DFT results

* silicon carbide [No. 186], Na interstitial at the C-core 90° basal Shockley partial dislocation, 4H polytype, Burgers vector 1/3⟨1-100⟩, line along ⟨11-20⟩, glide plane (0001), core structure: glide set, with the single-period reconstruction, one defect per 12.3 Å of line: DFT (r2SCAN) (remark: this method missed its lab check in Si; the clean core has a lower form, which was corrected for) segregation energy to the dislocation for charge state +1, sign chosen so that positive means attraction 2.13 eV
* InP [F-43m], Cu on In's site at the P core of the Lomer edge dislocation, Burgers vector 1/2⟨110⟩, line along ⟨110⟩, glide plane (001), core structure: 5/7 ring, one defect per 16.7 Å of line: HSE06 on r2SCAN geometries (remark: the same calculation in r2SCAN missed its lab check in Si; includes the potential of a charged line, which depends on the cell; the crystal between the cell's cores is strongly sheared) Eb to the dislocation (Eb > 0 attractive), EF at midgap, q_core = -1, q_bulk = -2 1.08 eV, segregation energy to the dislocation for charge state -1, sign chosen so that positive means attraction 1.10 eV, segregation energy to the dislocation for charge state -2, sign chosen so that positive means attraction 0.82 eV